Computed values

crystal, theory, Hf-C distance (new bond in the first product) [Å], Hf-C Mayer bond order (new bond in the first product), Hirshfeld charge on the Hf in the first product [e], Ga-F distance (new bond in the second product) [Å], Ga-F Mayer bond order (new bond in the second product), Hirshfeld charge on the Ga in the second product [e]
ligand redistribution HfF4(g) + Ga(CH3)3(g) → Hf(CH3)F3(g) + Ga(CH3)2F(g), ωB97X-D3(BJ), 2.20, 1.03, 0.97, 1.78, 0.93, 0.59